DFT results

adsorbed C6H6 on the (321) surface of molybdenum (1.67 nm² cell) was studied in optB88-vdW//rev-vdW-DF2 (remark: not checked against measurements; a forced packing, past saturation), where its mean adsorption energy per adsorbate (negative if bound) (3.0 per nm²) equals -1.52 eV.

an adlayer of CH3 on Co/Si-terminated CoSi(100) (1.17 nm² cell) was studied in r2SCAN+rVV10//rev-vdW-DF2 (remark: not checked against measurements; the surface itself rearranges; the slab's lower magnetic state isn't used), where its mean adsorption energy per adsorbate (negative if bound) (11.1 per nm²) equals -1.49 eV and its mean adsorption energy per adsorbate (negative if bound) (11.9 per nm²) equals -1.32 eV.

an adlayer of cod on Al-terminated θ-CuAl2(001) (1.46 nm² cell, cod: 1,5-cyclooctadiene) was studied in r2SCAN+rVV10//rev-vdW-DF2 (remark: not checked against measurements; a forced packing, past saturation), where its mean adsorption energy per adsorbate (negative if bound) (3.4 per nm²) equals -1.12 eV and its mean adsorption energy per adsorbate (negative if bound) (5.5 per nm²) equals 1.81 eV.

Within RPBE//rev-vdW-DF2, an adlayer of chd on Ru(10-11) (0.93 nm² cell, chd: 1,3-cyclohexadiene) (remark: not checked against measurements; a forced packing, past saturation) is found to have a mean adsorption energy per adsorbate (negative if bound) (4.3 per nm²) of 0.97 eV.

Within RPBE//rev-vdW-DF2, an adlayer of CO on Al-terminated RuAl(100) (1.07 nm² cell) (remark: not checked against measurements) is found to have a mean adsorption energy per adsorbate (negative if bound) (0.9 per nm²) of -0.59 eV, a mean adsorption energy per adsorbate (negative if bound) (5.6 per nm²) of -0.55 eV, a mean adsorption energy per adsorbate (negative if bound) (7.4 per nm²) of -0.53 eV, a mean adsorption energy per adsorbate (negative if bound) (11.2 per nm²) of -0.41 eV, a mean adsorption energy per adsorbate (negative if bound) (13.0 per nm²) of -0.20 eV and a mean adsorption energy per adsorbate (negative if bound) (14.9 per nm²) of 0.01 eV.

NO overlayer on NiAl(110) with both Al and Ni exposed (0.94 nm² cell) was studied in optB88-vdW//rev-vdW-DF2 (remark: not checked against measurements), where its mean adsorption energy per adsorbate (negative if bound) (17.0 per nm²) equals -1.16 eV.

a layer of adsorbed CH3 on Si-terminated C49 TiSi2(021) (lattice parameters a < c < b) (1.36 nm² cell) was studied in RPBE//rev-vdW-DF2 (remark: not checked against measurements; the surface itself rearranges; at best metastable in rev-vdW-DF2; may be far too high, as forms that rebuild the surface were set aside), where its mean adsorption energy per adsorbate (negative if bound) (9.6 per nm²) equals -1.58 eV, its mean adsorption energy per adsorbate (negative if bound) (11.1 per nm²) equals -1.33 eV and its mean adsorption energy per adsorbate (negative if bound) (11.8 per nm²) equals -1.08 eV.

Within r2SCAN+rVV10//rev-vdW-DF2, a layer of PF3 adsorbed on the (001) face of beta-Mo2N terminated by both molybdenum and nitrogen (1.08 nm² cell) (remark: not checked against measurements; a forced packing, past saturation) is found to have a mean adsorption energy per adsorbate (negative if bound) (6.5 per nm²) of -1.32 eV.

Within rev-vdW-DF2, an adlayer of NH3 on Si-terminated CoSi2(111) (1.12 nm² cell) (remark: not checked against measurements; at best metastable in rev-vdW-DF2) is found to have a mean adsorption energy per adsorbate (negative if bound) (5.4 per nm²) of -0.31 eV.

Within r2SCAN+rVV10//rev-vdW-DF2, an adlayer of PF3 on Pt(111) (1.29 nm² cell) is found to have a mean adsorption energy per adsorbate (negative if bound) (5.4 per nm²) of -2.10 eV.

Within RPBE//rev-vdW-DF2, NO overlayer on CoAl(110) with both Al and Co exposed (0.91 nm² cell) (remark: not checked against measurements) is found to have a mean adsorption energy per adsorbate (negative if bound) (15.4 per nm²) of -0.91 eV and a mean adsorption energy per adsorbate (negative if bound) (17.6 per nm²) of -0.56 eV.

Within RPBE//rev-vdW-DF2, adsorbed AlCl on the (111) surface of nickel (0.85 nm² cell) (remark: not checked against measurements) is found to have a mean adsorption energy per adsorbate (negative if bound) (9.4 per nm²) of -2.27 eV and a mean adsorption energy per adsorbate (negative if bound) (10.6 per nm²) of -2.06 eV.